Simulation summary

formula	space group	system	method	N–Be distance (4th nearest Be atom) [Å]	N–Be stretching force constant for the 4th nearest Be atom [eV/Å²]
wurtzite BeO	P63mc	interstitial N, charge -1	r2SCAN	2.18	0.4